First-principles data

Q: What does DD-RSH-CAM with spin-orbit coupling give for CdPbCs2Br3Cl3 [R3]?
A: The computed bandgap is 4.20 eV.

Q: What does r2SCAN give for Be9Co2B [R3m]?
A: The ΔHf is -0.20 eV atom⁻¹.

Q: What does r2SCAN give for BiAu4Ag2 [Cmcm]?
A: The vF (rms) is 8.65 10⁵ m/s, the plasma frequency for light polarized along a is 6.38 eV, the ωp (E ∥ b) is 5.36 eV and the ωp,c is 5.94 eV.

Task: estimate the r2SCAN result for a (111)-oriented RhRuZrY4N surface [C2].
Answer: surface energy 1.36 J/m²